monoclinic HfO2 (space group P21/c), Sn on Hf's site next to Zr on Hf's site by hybrid DFT (HSE06) → pairing energy (energy cost of separating the pair) for (Sn_Hf–Zr_Hf)× formed from Sn_Hf× + Zr_Hf× 0.00 eV, pairing energy (energy cost of separating the pair) for (Sn_Hf–Zr_Hf)′′ formed from Sn_Hf′′ + Zr_Hf× 0.06 eV